## amorphous In-Zn oxide (In:Zn = 1:2), O atom (bonded to 4 Zn at 1.92 to 2.07 Å), defect-free, quenched sample 5
HSE06 on r2SCAN geometries results
remark: such values missed their lab check; a learned potential made the glass
quadrupole coupling C_Q of ¹⁷O: -1.56 MHz

## amorphous oxide of In and Zn in the atomic ratio 5:1, O atom (bonded to 2 In and 1 Zn; 1.56 Å from the defect) at interstitial H (charge -1; as a hydroxyl; nearest metals Zn at 2.5 Å, Zn at 2.6 Å, In at 2.7 Å, In at 2.7 Å and In at 2.8 Å)
HSE06 on r2SCAN geometries results
remark: such values missed their lab check; a learned potential made the glass; it may ionize in a larger cell; metals trap two of the electrons, and in HSE06 such forms are almost never as stable as charge +1
quadrupole coupling C_Q of ¹⁷O: 4.46 MHz

## amorphous In-Ga-Zn oxide (In:Ga:Zn = 1:4:1), O atom (bonded to 2 Ga and 1 Zn; 3.68 Å from the defect) at interstitial H (charge +1; as a hydroxyl; nearest metals Ga at 2.4 Å, In at 2.7 Å, Ga at 3.0 Å, Zn at 3.1 Å and Ga at 3.4 Å)
HSE06 on r2SCAN geometries results
remark: such values missed their lab check; a learned potential made the glass
quadrupole coupling C_Q of ¹⁷O: 5.52 MHz

## amorphous oxide of In and Zn in the atomic ratio 1:5, O atom (bonded to 4 Zn at 1.92 to 2.11 Å), sample 5, generated by quenching, no defect introduced
DFT (r2SCAN) results
remark: such values missed their lab check; a learned potential made the glass
quadrupole coupling C_Q of ¹⁷O: -2.35 MHz
field-gradient asymmetry η: 0.43

## amorphous oxide of Ga and Zn in the atomic ratio 5:1, O atom (bonded to 2 Ga and 2 Zn; 2.69 Å from the defect) at an O vacancy holding one H (charge +1; as H on metal; the missing O was bonded to 3 Ga; nearest metals Ga at 1.9 Å, Ga at 2.0 Å, Ga at 2.3 Å, Ga at 3.4 Å and Ga at 3.4 Å)
HSE06 on r2SCAN geometries results
remark: such values missed their lab check; a learned potential made the glass
quadrupole coupling C_Q of ¹⁷O: -2.50 MHz

## non-crystalline InGaZnO<sub>4</sub> formed by cooling at 270 kelvin per picosecond, O atom (bonded to 1 In, 1 Ga and 1 Zn; 1.62 Å from the defect) at interstitial H (charge -1; as a hydroxyl; nearest metals In at 2.4 Å, In at 2.6 Å, Zn at 2.6 Å, Zn at 2.8 Å and Ga at 2.9 Å)
DFT (r2SCAN) results
remark: such values missed their lab check; a learned potential made the glass; it may ionize in a larger cell; metals trap two of the electrons, and in HSE06 such forms are almost never as stable as charge +1; includes a lasting rearrangement of the glass
quadrupole coupling C_Q of ¹⁷O: 2.16 MHz
field-gradient asymmetry η: 0.58

## amorphous oxide with a metal composition of In:Ga:Zn = 2:1:3, O atom (bonded to 2 In, 1 Ga and 2 Zn at 1.97 to 2.58 Å), sample 6, generated by quenching, no defect introduced
HSE06 on r2SCAN geometries results
remark: such values missed their lab check; a learned potential made the glass
quadrupole coupling C_Q of ¹⁷O: 1.80 MHz

## amorphous oxide of In and Ga in the atomic ratio 3:1, O atom (bonded to 4 In; 2.77 Å from the defect) at an O vacancy holding one H (charge +1; as H on metal; the missing O was bonded to 3 In and 1 Ga; nearest metals In at 2.0 Å, In at 2.1 Å, Ga at 2.1 Å, In at 2.7 Å and Ga at 3.7 Å)
LAK on r2SCAN geometries results
remark: such values missed their lab check; a learned potential made the glass
quadrupole coupling C_Q of ¹⁷O: -2.53 MHz